potassium borofluoride (space group P-42_1c) by DFT (r2SCAN) => calculated density 2.43 g/cm³, ΔE vs. competing phases 19 meV/atom, E_coh 4.99 eV atom⁻¹; vs measured: KBF4 (Pnma): density = 2.5 g/cm³ (printed as relative density)
MoZn9 (space group R-3m) by DFT (r2SCAN) => calculated density 8.05 g/cm³, ΔE vs. competing phases 50 meV/atom, E_coh 1.87 eV atom⁻¹, D(EF) 0.39 per eV per atom
CaHgOCl2 (space group C2/m) by r²SCAN+rVV10 => calculated density 5.00 g/cm³, E_coh 3.55 eV atom⁻¹
Mo3NaS3 (space group P6_3/m) by r²SCAN+rVV10 => calculated density 5.13 g/cm³, E_coh 4.90 eV atom⁻¹
ZrGaSrN3 (space group R3m) by r²SCAN+rVV10 => calculated density 5.95 g/cm³, E_coh 5.47 eV atom⁻¹
Hg3SiS2F6 (space group P-3m1) by vdW-DF-cx => calculated density 6.25 g/cm³; vs measured: Hg3SiS2F6 (β, hexagonal): density = 6.82 g/cm³ (calculated from lattice parameters, X-ray)
PdMo4P5 (space group P6_3/mmc) by DFT (PBEsol) => calculated density 7.48 g/cm³, D(EF) 0.30 per eV per atom
Mn2ThB6 (space group Immm) by DFT (r2SCAN) => calculated density 7.92 g/cm³, ΔE vs. competing phases 3 meV/atom, E_coh 6.07 eV atom⁻¹, D(EF) 0.30 per eV per atom
KScS2 (space group R-3m) by r²SCAN+rVV10 => calculated density 2.71 g/cm³, ΔE vs. competing phases -102 meV/atom, E_coh 4.88 eV atom⁻¹
Bi3Ba2Li (space group I4mm) by r²SCAN+rVV10 => calculated density 7.36 g/cm³, ΔE vs. competing phases 73 meV/atom, E_coh 3.15 eV atom⁻¹, D(EF) 0.53 per eV per atom
SnPb4In2 (space group R-3m) by DFT (LDA) => calculated density 10.13 g/cm³, D(EF) 0.51 per eV per atom
YLaSe4 (space group P4mm) by optB86b-vdW => calculated density 6.25 g/cm³, ΔE vs. competing phases 27 meV/atom, D(EF) 0.16 per eV per atom
InBiLi2S4 (space group Imma) by DFT (r2SCAN) => calculated density 4.77 g/cm³, ΔE vs. competing phases 36 meV/atom, E_coh 3.41 eV atom⁻¹
AlPO4 (space group C2/c) by r²SCAN+rVV10 => calculated density 2.74 g/cm³, E_coh 5.98 eV atom⁻¹; vs measured: AlPO4 (phase not stated): density = 2.57 g/cm³ (single crystal)
CaTl2Pb (space group P4/mmm) by DFT (PBEsol) => calculated density 9.87 g/cm³, D(EF) 0.59 per eV per atom
mitrofanovite Pt3Te4 (space group R-3m) by r²SCAN+rVV10 => calculated density 10.97 g/cm³, ΔE vs. competing phases -6 meV/atom, E_coh 4.46 eV atom⁻¹, D(EF) 0.29 per eV per atom
Ga4BaB5 (space group P4/mmm) by DFT (r2SCAN) => calculated density 5.50 g/cm³, ΔE vs. competing phases 72 meV/atom, E_coh 4.70 eV atom⁻¹, D(EF) 0.18 per eV per atom
ErIrSn (space group P-62m) by DFT (r2SCAN) => calculated density 12.85 g/cm³, ΔE vs. competing phases -92 meV/atom, D(EF) 0.59 per eV per atom
Be2CaP2 (space group P-3m1) by r²SCAN+rVV10 => calculated density 2.51 g/cm³, ΔE vs. competing phases -124 meV/atom, E_coh 4.28 eV atom⁻¹
K4TeO5 (space group I4) by DFT (r2SCAN) => calculated density 3.38 g/cm³, ΔE vs. competing phases -61 meV/atom, E_coh 3.59 eV atom⁻¹
Ag3SeBr (space group P2_1/m) by r²SCAN+rVV10 => calculated density 7.40 g/cm³, ΔE vs. competing phases 32 meV/atom, E_coh 2.96 eV atom⁻¹
dipotassium trisulfide (space group Cmc2_1) by r²SCAN+rVV10 => calculated density 2.20 g/cm³, ΔE vs. competing phases -34 meV/atom, E_coh 3.19 eV atom⁻¹; vs measured: density = 2.102 g/cm³
LiAl(SO4)2 (space group P-4) by DFT (r2SCAN) => calculated density 2.14 g/cm³, E_coh 4.78 eV atom⁻¹
InPtNiSb (space group P3m1) by DFT (r2SCAN) => calculated density 10.88 g/cm³, ΔE vs. competing phases 23 meV/atom, E_coh 4.24 eV atom⁻¹, D(EF) 0.40 per eV per atom
YAg2Hg (space group Pmmn) by r²SCAN+rVV10 => calculated density 10.25 g/cm³, ΔE vs. competing phases 6 meV/atom, E_coh 3.19 eV atom⁻¹, D(EF) 0.51 per eV per atom
BaNaSi2O6 (space group P4/mmm) by DFT (r2SCAN) => calculated density 5.05 g/cm³, ΔE vs. competing phases 414 meV/atom, E_coh 5.39 eV atom⁻¹, D(EF) 0.20 per eV per atom
PtSrB (space group P-6m2) by DFT (PBEsol) => calculated density 8.72 g/cm³, D(EF) 0.61 per eV per atom
calcium hydride iodide (space group P4/nmm) by r²SCAN+rVV10 => calculated density 3.97 g/cm³, E_coh 3.31 eV atom⁻¹; vs measured: density = 3.65 g/cm³ (PbClF type, 298 K)
LaRuH4 (space group Ama2) by r²SCAN+rVV10 => calculated density 6.62 g/cm³, ΔE vs. competing phases -24 meV/atom, E_coh 3.94 eV atom⁻¹, D(EF) 0.11 per eV per atom
Cr2TbKO8 (space group P2_12_12_1) by DFT (r2SCAN) => calculated density 4.04 g/cm³, ΔE vs. competing phases -43 meV/atom
TaInOCl4 (space group C2) by r²SCAN+rVV10 => calculated density 4.58 g/cm³, E_coh 4.52 eV atom⁻¹
Cd2K (space group P6_3/mmc) by DFT (r2SCAN) => calculated density 5.02 g/cm³, ΔE vs. competing phases 12 meV/atom, E_coh 1.10 eV atom⁻¹, D(EF) 0.47 per eV per atom